First-principles data

Cu8Cd7PdAl8S24 (space group Cm, no. 8) by r2SCANh => bandgap calculated with spin–orbit coupling (SOC) 0.30 eV, D_calc 4.06 g/cc, energy above the lowest-energy combination of other phases 57 meV/atom
Ag15CuGa8B8O32 (space group C2, no. 5) by r2SCANh => bandgap calculated with spin–orbit coupling (SOC) 1.46 eV, D_calc 6.63 g/cc, energy above the lowest-energy combination of other phases 93 meV/atom
sodium thallium chloride Na7TlCl8 (space group P4/mmm, no. 123) by HSE => bandgap calculated with spin–orbit coupling (SOC) 2.86 eV
Ag6Ge2SiS9 (space group Cc, no. 9) by HSE => bandgap calculated with spin–orbit coupling (SOC) 2.19 eV